PET-OMat-S (machine-learned potential) run on ordered NaBiS1.5Se0.5 (space group Imm2) finished: ΔEf = -0.70 eV atom⁻¹
GGA-PBEsol run on ordered Si1.5Ge0.5C (space group Imm2), -1.5% (001) biaxial strain finished: average volume per atom = 12.7 A^3/atom
MACE-MPA-0 (machine-learned potential) run on Sr3ZrHf2O9 (strontium zirconium hafnium oxide) (space group P4/mmm) finished: ΔEf = -3.46 eV atom⁻¹
GGA-PBEsol run on LaAlO3 (lanthanum aluminum oxide) (space group I4/mcm) finished: ΔEf = -3.45 eV atom⁻¹; vs experimental value: LaAlO3 (perovskite, R-3c): formation enthalpy = -1801.6 kJ/mol (298 K)